DFT results

crystal; system; theory; remark; Ti 2p3/2 core-level binding energy (CLBE, from the surface's pre-adsorption vacuum level, aligned to one measured peak) [eV]
clean GaN(10-10) surface; Ti atom (bonded to 4 Cl, and to 2 N of the surface) of intact adsorbed TiCl4, at a coverage of 1.01/nm²; PBEsol ΔSCF on r2SCAN+rVV10 geometries; "its lab check passed, but had no case like this; partly dissociated, with a bond stretched by over 18%; its calibration, in a metal, may not carry over; less sure, as electrons probably drifted into a level that the hole pulls down; less sure for a transition metal in a compound"; 461.72